{"compound": "α-quartz SiO2(10-10) with 7.6 vicinal silanols per nm²", "system": "etch step (*O)3Si(OH) + HF(g) → (*O)3SiF + H2O(g) (HF replacing OH, with a neighbouring group of the surface as the proton's relay), 1.31 nm² cell", "method": "transition-state theory on HSE06-D3(BJ)//r2SCAN+rVV10 with a CCSD(T) cluster correction", "remark": "r2SCAN+rVV10 missed its lab check on barriers; a higher saddle may lie on the way", "log10 of the rate of crossing the barrier in s⁻¹ (from the gas at 1 Torr, per free site, 25 °C)": -17.4, "log10 of the rate of crossing the barrier in s⁻¹ (from the gas at 1 Torr, per free site, 250 °C)": -9.0, "log10 of the rate of crossing the barrier in s⁻¹ (from the gas at 1 Torr, per free site, 600 °C)": -4.5, "log10 of the rate constant of crossing the barrier in s⁻¹ (from the adsorbed state, 25 °C)": -16.8, "log10 of the rate constant of crossing the barrier in s⁻¹ (from the adsorbed state, 250 °C)": -4.3, "log10 of the rate constant of crossing the barrier in s⁻¹ (from the adsorbed state, 600 °C)": 2.4}
{"compound": "H-covered Si(110)", "system": "reaction SiHCl3(g) + H* → SiHCl2* + HCl(g) (exchange with a surface group; the two bonds swap partners) at a surface Si atom, 1.25 nm² cell", "method": "transition-state theory on ωB97M-V//r2SCAN+rVV10", "remark": "not checked against measurements", "log10 of the rate of crossing the barrier in s⁻¹ (from the gas at 1 Torr, per free site, 400 °C)": -16.8, "log10 of the rate of crossing the barrier in s⁻¹ (from the gas at 1 Torr, per free site, 600 °C)": -12.4, "log10 of the rate of crossing the barrier in s⁻¹ (from the gas at 1 Torr, per free site, 800 °C)": -9.6, "log10 of the rate of crossing the barrier in s⁻¹ (from the gas at 1 Torr, per free site, 1000 °C)": -7.7, "log10 of the rate constant of crossing the barrier in s⁻¹ (from the adsorbed state, 400 °C)": -8.0, "log10 of the rate constant of crossing the barrier in s⁻¹ (from the adsorbed state, 600 °C)": -3.3}
{"compound": "amorphous Si3N4 slab bearing 4.3 NH2 and 4.3 NH per square nanometer of surface", "system": "etch step (*N)3Si(NH2) + HF(g) → (*N)3SiF + NH3(g) (HF replacing NH2), Si site with initial Si-N bond lengths of 1.72, 1.75, 1.77 and 1.77 Å, cleavage of the 1.72 Å bond, 1.16 nm² surface cell", "method": "transition-state theory on HSE06-D3(BJ)//r2SCAN+rVV10 with a ωB97M-V cluster correction", "remark": "r2SCAN+rVV10 missed its lab check on barriers; its edge-sharing tetrahedra may be unusually reactive; one patch of a glass that a learned potential made; one site of one small amorphous model; the surface is metastable, as it has a lower form", "log10 of the rate of crossing the barrier in s⁻¹ (from the gas at 1 Torr, per free site, 250 °C)": -0.4, "log10 of the rate of crossing the barrier in s⁻¹ (from the gas at 1 Torr, per free site, 600 °C)": 0.6, "log10 of the rate constant of crossing the barrier in s⁻¹ (from the adsorbed state, 25 °C)": -6.0, "log10 of the rate constant of crossing the barrier in s⁻¹ (from the adsorbed state, 250 °C)": 1.8, "log10 of the rate constant of crossing the barrier in s⁻¹ (from the adsorbed state, 600 °C)": 6.0}
{"compound": "otherwise H-terminated Si(110)", "system": "reaction Ge2H6(g) → GeH3* + GeH3* (dissociative adsorption) at two bonded surface atoms (bare Ge and bare Ge), 1.25 nm² simulation cell", "method": "transition-state theory on HSE06-D3(BJ)//r2SCAN+rVV10", "remark": "r2SCAN+rVV10 missed its lab check on barriers", "log10 of the rate of crossing the barrier in s⁻¹ (from the gas at 1 Torr, per free site, 400 °C)": 0.4, "log10 of the rate of crossing the barrier in s⁻¹ (from the gas at 1 Torr, per free site, 600 °C)": 0.7, "log10 of the rate of crossing the barrier in s⁻¹ (from the gas at 1 Torr, per free site, 800 °C)": 1.0, "log10 of the rate of crossing the barrier in s⁻¹ (from the gas at 1 Torr, per free site, 1000 °C)": 1.2, "log10 of the rate constant of crossing the barrier in s⁻¹ (from the adsorbed state, 400 °C)": 7.2, "log10 of the rate constant of crossing the barrier in s⁻¹ (from the adsorbed state, 600 °C)": 8.4}
{"compound": "clean Si(001)-2×1, with one As atom in the nearest like top site that isn't bonded to the site", "system": "reaction SiH3CH3(g) → SiH2CH3* + H* (dissociative adsorption) at the two atoms of one dimer (bare Si and bare Si), 2.36 nm² cell", "method": "transition-state theory on r2SCAN+rVV10", "remark": "this method missed its lab check on barriers", "log10 of the rate of crossing the barrier in s⁻¹ (from the gas at 1 Torr, per free site, 400 °C)": 3.3, "log10 of the rate of crossing the barrier in s⁻¹ (from the gas at 1 Torr, per free site, 600 °C)": 3.0, "log10 of the rate of crossing the barrier in s⁻¹ (from the gas at 1 Torr, per free site, 800 °C)": 2.9, "log10 of the rate of crossing the barrier in s⁻¹ (from the gas at 1 Torr, per free site, 1000 °C)": 2.8, "log10 of the rate constant of crossing the barrier in s⁻¹ (from the adsorbed state, 400 °C)": 10.3, "log10 of the rate constant of crossing the barrier in s⁻¹ (from the adsorbed state, 600 °C)": 10.7}